Na₄Cd₄As₃P (No. 215)
functional: PET-MAD-S 1.6 (machine-learned potential)
energy of formation: -0.47 eV/atom

InSe2 (C2/m), sheet, 1 layer
functional: HSE03
calculated band gap: 1.22 eV